First-principles data

Q: What does HSE06+D3 give for Ti8OsCu2Te (titanium osmium copper telluride) (space group P-1)?
A: The calculated band gap is 0.00 eV.

Q: What does r2SCAN+rVV10 give for BiSnF5 (bismuth tin fluoride) (space group Pmn21)?
A: The calculated band gap is 3.70 eV.